DFT results

Within GLLB-SC, Al2InN3 in Cmc2_1 (-1.5% biaxial strain in the (001) plane) is found to have a theoretical band gap of 3.77 eV.